- GeSb₂S₄, 2D slab, -1% biaxial strain in its plane: r²SCAN (remark: doubtful) conduction band minimum below the vacuum level 4.6 eV
- indium monotelluride (R3m), +2.4% biaxial strain in the (0001) plane, other dimensions held: PBE+D3(BJ) (remark: doubtful) strain-induced change in total energy 7.166 meV/atom
- Sc₂Ge₂Te₅ (P3̄m1): LDA calculated Eg (direct) 0.751 eV
- WRuCN (P6̄m2): PET-OMat-S (machine-learned potential) lowest zone-center optical phonon frequency (negative if imaginary) -168.8 1/cm
- VZrSiN (R3m): revPBE N(E) within ~0.2 eV of EF 0.625 states/eV per atom, average vF 3.294 10⁵ m/s
- Ni₂PtCo (Pmmm): SevenNet-0 (machine-learned potential) bulk modulus 243 GPa
- HfSnGe₂ (R3m): vdW-DF2 (remark: without LO-TO splitting) top zone-centre optical mode 195 1/cm
- TaWSe4 (P-3m1), -1.6% uniaxial strain along [1-100]: PBE+D3(BJ) strain averaged over the two transverse directions 0.283 %
- PbSnSTe (R3m), +2.4% biaxial strain in the (11-20) plane, other dimensions held: GGA-PBE strain-induced change in total energy 6.605 meV/atom, mean biaxial stress (tension positive) 1.498 GPa
- Hf4Ti3C3N4 (I4mm): PET-OMat-S (machine-learned potential) elastic constant C44 149.7 GPa
- VNbSiGe (Pmm2), at 10 GPa: AM05 N(E) within ~0.2 eV of EF 0.450 states/eV per atom
- K₄PI (R3̄m): GGA-PBEsol (remark: without LO-TO splitting) top zone-centre optical mode 216 1/cm
- Al₃ScO₆ (R3): WC calculated electronic band gap 5.1 eV
- RhCo3 (R-3m): r²SCAN (remark: doubtful: it includes the strain energy of another functional's geometry) formation energy 0.0 eV/atom
- BiIn₂Au₂ (P3m1): revPBE (remark: doubtful: it includes the strain energy of another functional's geometry) formation energy -0.1 eV/atom
- NaLiNb2O6 (R3): GGA-PBE unit cell dimension a 5.393 Å, cell length c 14.00 Å, theoretical density 4.402 g cm⁻³, ⟨dNN⟩ 1.960 Å
- ordered Ge₀.₂₅Si₀.₇₅ (P4̄m2): r²SCAN calculated Eg (direct) 0.848 eV
- ordered Ta₀.₅Nb₀.₅Al₃ (C2/m), at 2 GPa: GGA-PBEsol longest Al–neighbour distance in the first coordination sphere 2.855 Å, volumetric change -1.417 %
- PtCrK₄F₁₂ (R3̄m): PET-OMat-S (machine-learned potential) (remark: without LO-TO splitting) top zone-centre optical mode 630 1/cm
- VNb₃Ti₂N₆ (P3m1), +1% biaxial strain in the (0001) plane: PET-OMat-S (machine-learned potential) strain-induced change in total energy 1.668 meV/atom, mean biaxial stress (tension positive) 2.145 GPa
- CuAu-I-type PdMn: r²SCAN (remark: not the ground state) net magnetic moment μ 2.3 μB per atom
- LiBiO2 (R-3m): GGA-PBE calculated Eg (direct) 1.450 eV
- VAlCd₄O₈ (P2/m): SevenNet-l3i5 (machine-learned potential) (remark: without LO-TO splitting) top zone-centre optical mode 640 1/cm
- GaInO₃ (R3c), -3% biaxial strain in the (0001) plane: GGA-PBEsol out-of-plane strain ε⊥ for the (0001) orientation 2.841 %